transition-state theory with Eckart tunneling on CCSD(T)//ωB97X-D3(BJ) (ωB97X-V for some structures) gives the gas-phase reaction MoOCl4 + SiH3OH → Mo(OSiH3)(OH)Cl4 (second reactant: a molecular model of a lone silanol, in its smallest model; surface modeled: silica) (remark: not checked against measurements; its basis overbinds saddles with such heavy atoms, so the barrier is probably too low) a log₁₀ of the rate coefficient in cm³ molecule⁻¹ s⁻¹ at 100 °C in the high-pressure limit of -29.3, a log₁₀ of the rate coefficient in cm³ molecule⁻¹ s⁻¹ at 200 °C in the high-pressure limit of -26.3, a log₁₀ of the rate coefficient in cm³ molecule⁻¹ s⁻¹ at 300 °C in the high-pressure limit of -24.2 and a log₁₀ of the rate coefficient in cm³ molecule⁻¹ s⁻¹ at 400 °C in the high-pressure limit of -22.7.